Simulation summary

Task: estimate the DFT-r2SCAN result for orthorhombic La2Ni3 intermetallic [Cmce, #64] (r2SCAN structure, axes a < c < b).
Answer: ⟨vF⟩ 2.83 ×10⁵ m/s

Q: What does DFT-r2SCAN give for an O atom (bonded to 2 Ga and 1 Zn; 3.57 Å from the defect) at interstitial H (charge -1; as a hydroxyl; nearest metals Zn at 2.5 Å, Ga at 2.7 Å, Zn at 2.7 Å, In at 2.8 Å and Zn at 2.8 Å) in InGaZnO4 (amorphous) (remark: such values missed their lab check; a learned potential made the glass; metals trap two of the electrons, and in HSE06 such forms are almost never as stable as charge +1; includes a lasting rearrangement of the glass)?
A: The oxygen-17 quadrupolar coupling C_Q is 4.74 MHz and the quadrupolar asymmetry parameter ηQ is 0.51.

Q: What does DFT-PBEsol give for cubic molybdenum [Im-3m, #229] (remark: not checked against measurements)?
A: The product of bulk resistivity and electron mean free path, ρ₀λ, for constant mean free path is 5.86 ×10⁻¹⁶ Ω m².

Q: What does harmonic transition-state theory on RPBE//rev-vdW-DF2 give for the reaction H2O* + Cl* → HCl* + OH* on Al-terminated θ-CuAl2(001)?
A: The log10 of the reverse rate constant in s⁻¹ at 300 °C, per site at unit coverages is 9.4.

Q: What does optB88-vdW//rev-vdW-DF2 give for the acac-release step BH2OC(CH3)(CHC(CH3)(O))* ⟶ acac* + BH2* at the Rh(111) surface (acac: acetylacetonate) (remark: the same calculation in rev-vdW-DF2 missed its lab check)?
A: The forward barrier Ea,fwd, referenced to the adsorbed reactant is 0.51 eV and the transition-state energy relative to the gas-phase reactant is -1.11 eV.

Q: What does DFT-HSE06 give for a Si-site vacancy in α-quartz silicon dioxide [P3_221, #154] (net spin 0 μB at charge 0 and 1 μB at charge -1, in a metastable form at charge 0) (remark: may be a broken-symmetry spin state; one charge is never the lowest (negative U))?
A: The transition level ε(−/0) measured from the VBM is 3.33 eV and the transition level ε(−/0) measured down from the CBM is 4.50 eV.

Q: What does a collision-limit estimate on PBE0-D3(BJ) give for the gas-phase reaction Fe(C6H6)(cod) → Fe(cod) + C6H6 (cod: 1,5-cyclooctadiene) (remark: not checked against measurements; a ground state's spin is unsure)?
A: The upper-limit estimate of log10(k∞ / s⁻¹) at T = 200 °C is 4.4, the upper-limit estimate of log10(k∞ / s⁻¹) at T = 300 °C is 7.2 and the upper-limit estimate of log10(k∞ / s⁻¹) at T = 400 °C is 9.1.

Task: estimate the r²SCAN+rVV10 result for the reaction O-H* + GaCl3 → O-GaCl2* + HCl on amorphous Al2O3 with 7.2 OH per nm² (1.11 nm² cell) (remark: one patch of a glass that a learned potential made; other bonds change too; the saddle covers only part of the step; the slab has a lower form).
Answer: net Bader charge of the reacting O atom at the TS -1.48 e, net Bader charge of the reacting H atom at the TS 0.61 e, net Bader charge of the reacting Ga atom at the TS 1.77 e and net Bader charge of the reacting Cl atom at the TS -0.73 e